Simulation summary

According to r2SCAN meta-GGA, the recoil ejection of SO3 from the surface of monolayer of MoS2, then modified (S replaced by 2 O: 5.7 per nm²) (kick along the outward normal to the group SO3 as a whole with ligands that it shared with its neighbours, which has 1 S-O and 1 O-Mo bonds to the surface and whose S lies 0.71 Å below the highest atom, 1.40 nm² cell at 0 K) (remark: on a coarse k-mesh that may miss the band edges) has a calculated initial band gap of the slab (before the kick) of 1.00 eV. At the r2SCAN meta-GGA level, the recoil ejection of GeF from the surface of initially clean Ge(100)-p(2×2) (asymmetric dimers) with 12.5 F/nm² added (outward normal kick, whole GeF moiety, anchored by 2 Ge-Ge and 2 Ge-F back-bonds, Ge 1.73 Å below the highest atom, 1.28 nm² cell, 0 K) (remark: on a coarse k-mesh that may miss the band edges) shows a calculated initial band gap of the slab (before the kick) of 1.55 eV.